Simulation summary

Ba2O6SrTe (R-3, #148) / G0W0@r2SCAN (with r2SCAN's spin-orbit coupling added) / computed spin-orbit-corrected G0W0 minimum direct gap: 6.18 eV / computed offset of the smallest direct gap above the band gap in G0W0 with SOC: 0.12 eV
HgTe3Zn2 (Cc, #9) / G0W0@r2SCAN (with r2SCAN's spin-orbit coupling added) / computed spin-orbit-corrected G0W0 minimum direct gap: 1.30 eV / computed offset of the smallest direct gap above the band gap in G0W0 with SOC: 0.00 eV
karrooite (MgTi2O5) (Cmcm) / G0W0@r2SCAN / computed spin-orbit-corrected G0W0 minimum direct gap: 4.99 eV / computed offset of the smallest direct gap above the band gap in G0W0 with SOC: 0.05 eV
As3SbSe6 (P21/m, #11) / G0W0@r2SCAN (with r2SCAN's spin-orbit coupling added) / computed spin-orbit-corrected G0W0 minimum direct gap: 1.07 eV / computed offset of the smallest direct gap above the band gap in G0W0 with SOC: 0.14 eV
2H-silver aluminate / G0W0@r2SCAN (with r2SCAN's spin-orbit coupling added) / computed spin-orbit-corrected G0W0 minimum direct gap: 4.05 eV / computed offset of the smallest direct gap above the band gap in G0W0 with SOC: 1.12 eV
Bi2OSr4 (I4mm, #107) / G0W0@r2SCAN (with r2SCAN's spin-orbit coupling added) / computed spin-orbit-corrected G0W0 minimum direct gap: 1.52 eV / computed offset of the smallest direct gap above the band gap in G0W0 with SOC: 0.10 eV
AgAlSe4Zn2 (I-4, #82) / G0W0@r2SCAN (with r2SCAN's spin-orbit coupling added) / computed spin-orbit-corrected G0W0 minimum direct gap: 2.26 eV / computed offset of the smallest direct gap above the band gap in G0W0 with SOC: 0.00 eV
Bi2Ca3Te6 (R-3m, #166) / G0W0@r2SCAN (with r2SCAN's spin-orbit coupling added) / computed spin-orbit-corrected G0W0 minimum direct gap: 0.70 eV / computed offset of the smallest direct gap above the band gap in G0W0 with SOC: 0.00 eV
SrIn2Te2Se2 (Cccm) / G0W0@r2SCAN (with r2SCAN's spin-orbit coupling added) / computed spin-orbit-corrected G0W0 minimum direct gap: 2.88 eV / computed offset of the smallest direct gap above the band gap in G0W0 with SOC: 0.42 eV
AgCs2NbSe4 (Fddd, #70) / G0W0@r2SCAN (with r2SCAN's spin-orbit coupling added) / computed spin-orbit-corrected G0W0 minimum direct gap: 3.39 eV / computed offset of the smallest direct gap above the band gap in G0W0 with SOC: 0.13 eV
LiMgSe3Tl (Cm, #8) / G0W0@r2SCAN (with r2SCAN's spin-orbit coupling added) / computed spin-orbit-corrected G0W0 minimum direct gap: 2.31 eV / computed offset of the smallest direct gap above the band gap in G0W0 with SOC: 0.00 eV
Ge2P3SbZn2 (C2, #5) / G0W0@r2SCAN (with r2SCAN's spin-orbit coupling added) / computed spin-orbit-corrected G0W0 minimum direct gap: 1.41 eV / computed offset of the smallest direct gap above the band gap in G0W0 with SOC: 0.00 eV
CdS2Zn (P-4m2, #115) / G0W0@r2SCAN (with r2SCAN's spin-orbit coupling added) / computed spin-orbit-corrected G0W0 minimum direct gap: 2.88 eV / computed offset of the smallest direct gap above the band gap in G0W0 with SOC: 0.00 eV
Ga2SeTe (R3m, #160) / G0W0@r2SCAN (with r2SCAN's spin-orbit coupling added) / computed spin-orbit-corrected G0W0 minimum direct gap: 1.40 eV / computed offset of the smallest direct gap above the band gap in G0W0 with SOC: 0.00 eV
Ba2S3 (I41md, #109) / G0W0@r2SCAN (with r2SCAN's spin-orbit coupling added) / computed spin-orbit-corrected G0W0 minimum direct gap: 3.37 eV / computed offset of the smallest direct gap above the band gap in G0W0 with SOC: 0.00 eV
BiCaLi (Pnma, #62) / G0W0@r2SCAN (with r2SCAN's spin-orbit coupling added) / computed spin-orbit-corrected G0W0 minimum direct gap: 1.05 eV / computed offset of the smallest direct gap above the band gap in G0W0 with SOC: 0.04 eV
MgP2 (Pna21, #33) / G0W0@r2SCAN / computed spin-orbit-corrected G0W0 minimum direct gap: 2.56 eV / computed offset of the smallest direct gap above the band gap in G0W0 with SOC: 0.26 eV
Mg3Te4Zn (P-43m, #215) / G0W0@r2SCAN (with r2SCAN's spin-orbit coupling added) / computed spin-orbit-corrected G0W0 minimum direct gap: 3.23 eV / computed offset of the smallest direct gap above the band gap in G0W0 with SOC: 0.00 eV
Al2GeN4Zn (Pmn21, #31) / G0W0@r2SCAN (with r2SCAN's spin-orbit coupling added) / computed spin-orbit-corrected G0W0 minimum direct gap: 4.87 eV / computed offset of the smallest direct gap above the band gap in G0W0 with SOC: 0.00 eV
Ag2BGaS4 (I-4, #82) / G0W0@r2SCAN (with r2SCAN's spin-orbit coupling added) / computed spin-orbit-corrected G0W0 minimum direct gap: 3.01 eV / computed offset of the smallest direct gap above the band gap in G0W0 with SOC: 0.14 eV
Ca2O8Ti3 (C2/m, #12) / G0W0@r2SCAN / computed spin-orbit-corrected G0W0 minimum direct gap: 5.07 eV / computed offset of the smallest direct gap above the band gap in G0W0 with SOC: 0.18 eV
BeIn2Se4 (I-42m) / G0W0@r2SCAN (with r2SCAN's spin-orbit coupling added) / computed spin-orbit-corrected G0W0 minimum direct gap: 2.22 eV / computed offset of the smallest direct gap above the band gap in G0W0 with SOC: 0.00 eV
AsSb2Se2 (C2/m, #12) / G0W0@r2SCAN (with r2SCAN's spin-orbit coupling added) / computed spin-orbit-corrected G0W0 minimum direct gap: 0.51 eV / computed offset of the smallest direct gap above the band gap in G0W0 with SOC: 0.15 eV
MgSbF5 (P21/c) / G0W0@r2SCAN (with r2SCAN's spin-orbit coupling added) / computed spin-orbit-corrected G0W0 minimum direct gap: 7.60 eV / computed offset of the smallest direct gap above the band gap in G0W0 with SOC: 0.00 eV